Task: estimate the r²SCAN on HSE06 geometries result for the Mg_Al–Ge_Al pair in wurtzite AlN (charge -1, spin 1/2, about C1 symmetry, nucleus: Mg with 4 N at 2.02 to 2.06 Å, part of the defect, 3.24 Å from the atom with the most spin) (remark: this charge is never the stable one; the isotropic part lacks core polarization).
Answer: ²⁵Mg isotropic hyperfine coupling constant -0.01 MHz and ²⁵Mg axial hyperfine parameter b (A∥ = a + 2b) -0.06 MHz

Task: estimate the r²SCAN on HSE06 geometries result for Mg on Al's site next to interstitial Cu in α-Al2O3 (R-3c) (charge -1, spin 1/2, about C3 symmetry, nucleus: Mg with 6 O at 1.91 to 2.20 Å, part of the defect, 2.48 Å from the atom with the most spin) (remark: this charge is never the stable one; the isotropic part lacks core polarization).
Answer: ²⁵Mg isotropic hyperfine coupling constant -0.62 MHz and ²⁵Mg axial hyperfine parameter b (A∥ = a + 2b) -0.07 MHz

Task: estimate the HSE06 hybrid DFT result for the N_O–Mg_Ti pair in anatase TiO2 (I41/amd) (charge 0, spin 1/2, about Cs symmetry, nucleus: Mg with 5 O at 1.95 to 2.09 Å, part of the defect, 2.71 Å from the atom with the most spin) (remark: the isotropic part lacks core polarization).
Answer: ²⁵Mg isotropic hyperfine coupling constant 0.11 MHz and ²⁵Mg axial hyperfine parameter b (A∥ = a + 2b) -0.16 MHz

Task: estimate the r²SCAN on HSE06 geometries result for an Ag_Mg center in rock-salt MgO (charge +1, spin 1, about Oh symmetry, nucleus: Mg with 6 O at 2.06 to 2.11 Å, 4.25 Å from the atom with the most spin, mean of 6 alike) (remark: the isotropic part lacks core polarization).
Answer: ²⁵Mg isotropic hyperfine coupling constant -0.95 MHz and ²⁵Mg axial hyperfine parameter b (A∥ = a + 2b) -0.29 MHz

Q: What does HSE06 hybrid DFT give for the Sc_Hf–Mg_Hf pair in baddeleyite-type HfO2 (charge 0, spin 1/2, about C1 symmetry, nucleus: Mg with 7 O at 2.00 to 2.44 Å, part of the defect, 2.44 Å from the atom with the most spin) (remark: the isotropic part lacks core polarization)?
A: The ²⁵Mg isotropic hyperfine coupling constant is 0.97 MHz and the ²⁵Mg axial hyperfine parameter b (A∥ = a + 2b) is -0.25 MHz.

Q: What does r²SCAN on HSE06 geometries give for the Mg_Ga–Cd_Ga pair in wurtzite GaN (charge -1, spin 1/2, about Cs symmetry, nucleus: Mg with 4 N at 2.02 to 2.05 Å, part of the defect, 2.05 Å from the atom with the most spin) (remark: the isotropic part lacks core polarization)?
A: The ²⁵Mg isotropic hyperfine coupling constant is 3.42 MHz and the ²⁵Mg axial hyperfine parameter b (A∥ = a + 2b) is -0.46 MHz.

Q: What does DD-PBE0 on HSE06 geometries give for Mg on Ga's site next to a vacancy of P in zinc-blende GaP (F-43m) (charge -1, spin 1/2, about Cs symmetry, nucleus: Mg with 3 P at 2.52 to 2.55 Å, part of the defect, 3.28 Å from the atom with the most spin) (remark: the isotropic part lacks core polarization)?
A: The ²⁵Mg isotropic hyperfine coupling constant is 1.08 MHz and the ²⁵Mg axial hyperfine parameter b (A∥ = a + 2b) is -0.48 MHz.

Q: What does r²SCAN on HSE06 geometries give for Mg on Zr's site next to Ti on Zr's site in monoclinic ZrO2 (P21/c) (charge -1, spin 1/2, about C1 symmetry, nucleus: Mg with 6 O at 2.10 to 2.27 Å, part of the defect, 2.17 Å from the atom with the most spin) (remark: this charge is never the stable one; the isotropic part lacks core polarization)?
A: The ²⁵Mg isotropic hyperfine coupling constant is 2.23 MHz and the ²⁵Mg axial hyperfine parameter b (A∥ = a + 2b) is -0.21 MHz.

Task: estimate the DD-PBE0 on HSE06 geometries result for the Mg_Si–B_C pair in 4H-SiC (4H polytype, charge 0, spin 1/2, on the hexagonal site of Si and the quasi-cubic site of C, about C1 symmetry, nucleus: Mg with 3 C at 2.05 to 2.15 Å and 1 B at 2.29 Å, part of the defect, 2.15 Å from the atom with the most spin) (remark: this charge is never the stable one; the isotropic part lacks core polarization).
Answer: ²⁵Mg isotropic hyperfine coupling constant 10.4 MHz and ²⁵Mg axial hyperfine parameter b (A∥ = a + 2b) -2.90 MHz

Q: What does DD-PBE0 on HSE06 geometries give for the Sn_Ga–Mg_Ga pair in beta-Ga2O3 (charge +1, spin 1/2, on the Ga site with 6 O at a mean 2.00 Å and the Ga site with 6 O at a mean 2.00 Å, about C1 symmetry, nucleus: Mg with 6 O at 1.98 to 2.12 Å, part of the defect, 2.12 Å from the atom with the most spin) (remark: the isotropic part lacks core polarization)?
A: The ²⁵Mg isotropic hyperfine coupling constant is 2.05 MHz and the ²⁵Mg axial hyperfine parameter b (A∥ = a + 2b) is -0.30 MHz.

Task: estimate the HSE06 hybrid DFT result for the Mg_In–Ga_In pair in cubic In2O3 (charge 0, spin 1/2, on the In site with 6 O at a mean 2.18 Å and the In site with 6 O at a mean 2.19 Å, about C1 symmetry, nucleus: Mg with 6 O at 2.09 to 2.19 Å, part of the defect, 2.15 Å from the atom with the most spin) (remark: a lower, rearranged state exists; the isotropic part lacks core polarization).
Answer: ²⁵Mg isotropic hyperfine coupling constant 3.60 MHz and ²⁵Mg axial hyperfine parameter b (A∥ = a + 2b) -0.24 MHz

Q: What does HSE06 hybrid DFT give for C on N's site next to Mg on B's site in BN (F-43m) (charge -1, spin 1/2, about C3v symmetry, nucleus: Mg with 3 N at 1.83 Å and 1 C at 1.88 Å, part of the defect, 1.88 Å from the atom with the most spin) (remark: the isotropic part lacks core polarization)?
A: The ²⁵Mg isotropic hyperfine coupling constant is -36.6 MHz and the ²⁵Mg axial hyperfine parameter b (A∥ = a + 2b) is -6.93 MHz.